Computed values

According to AM05, a neutral vacancy on the Ba sublattice (V_Ba) (14-fold site) in Ba2Ca2PBiO [I4mm, no. 107] (35-atom supercell, referenced to the pure elements) (remark: doubtful: it includes the strain energy of another functional's geometry) has a formation enthalpy of 3.85 eV. According to r2SCAN, Hf2CrMn3 [R-3m, no. 166] (remark: doubtful) has a magnetic moment per atom of 0.51 Bohr magnetons per atom. At the r2SCAN level, Cu on the Rh site (Cu_Rh) in Rh2Pd [I4/mmm, no. 139] (1 in every 18 substituted) shows a lattice constant a of 2.709 angstrom, a unit-cell edge length c of 11.51 angstrom, a doped-site bond distance d_avg, averaged over the 12 nearest neighbours of 2.678 angstrom and a ΔV/V (per-atom volumes) of -0.424 %. At the HSE06 level, hexagonal close-packed Ru shows a density of states within about 0.4 eV of the Fermi energy of 0.602 states/eV per atom. At the r²SCAN+rVV10 level, TiFe6Sn6 [P6/mmm, no. 191] (remark: not the ground state) shows a density of states within about 0.4 eV of the Fermi energy of 0.442 states/eV per atom, a spin polarization P close to the Fermi level of -24.46 % and a highest spin magnetic moment among all atomic sites of 2.660 μB. According to HSE06, Hf5Zn [P4/mmm, no. 123] has a density of states within about 0.2 eV of the Fermi energy of 0.820 states/eV per atom. At the r2SCAN level, a neutral vacancy on the O sublattice (V_O) in Cs3SO4F [P-43m, no. 215] (calculated in a cell of 36 atoms) shows a mean outward NN displacement Δr around the defect of -0.237 angstrom and a displacement d_max of the most displaced host atom of 0.237 angstrom. According to r²SCAN+SOC, In on the Al site (In_Al) in SrNi3Al2 [P6/mmm, no. 191] (1 in every 12 substituted) has a substitution energy of 0.79 eV. At the r²SCAN+D3(BJ)-ATM level, a neutral Ga vacancy (site 4 of 4) in Ga2AlP3 [Pm] (24-atom cell) (remark: doubtful: the moment doesn't fit the electron count, so bands are partly filled on this k-mesh) shows a total spin moment m_s of the cell of 1.406 μB and a highest spin magnetic moment among all atomic sites of 0.227 μB. At the PBEsol level, neutral interstitial O (O_i) in YNi12 [I4/mmm, no. 139] (calculated in a cell of 26 atoms) (remark: doubtful) shows a total spin moment m_s of the cell of 10.66 μB. According to r2SCAN, Cd substituting for Pd (next to 2 Ga, 2 Ge and 7 Pd) in Pd8GaGe2 [Immm] (12.5% Cd) has a lattice constant a of 3.747 angstrom, a length of lattice vector b of 7.473 angstrom, a unit-cell edge length c of 12.38 angstrom, a doped-site bond distance d_avg, averaged over the 11 nearest neighbours of 2.963 angstrom and a ΔV/V (per-atom volumes) of 4.746 %. At the PBEsol level, the (110) surface of AgAuSn [F-43m] (13.6 Å film) shows a work function φ of 4.53 eV. At the PBEsol level, La8Pt2Se2Te3S [C2/m] shows a heat of formation of -1.57 eV per atom. At the DD-RSH-CAM level, Zr on the Mo site (Zr_Mo) in SrMoO4 [C2/c, no. 15] (1 in every 4 substituted) (remark: doubtful) shows a calculated width of the largest electronic gap close to E_F of 4.251 eV. According to MACE-MPA-0 (machine-learned potential), MgScGa [P-62m] has a wavenumber of the lowest-lying optical phonon at the Brillouin zone centre (negative if imaginary) of 112.2 1/cm. At the PBEsol level, Cr2Co2Ni3Pt [Fmmm, no. 69] (remark: doubtful) shows a density of states within about 0.4 eV of the Fermi energy of 1.218 states/eV per atom, a spin polarization P close to the Fermi level of 67.84 %, an isotropic shear modulus μ (Hill approximation) of 135.2 GPa, a Young's modulus E in the Hill approximation of 338.0 GPa, a highest Gamma-point phonon wavenumber of the calculated cell of 301.3 1/cm and a highest spin magnetic moment among all atomic sites of 2.055 μB.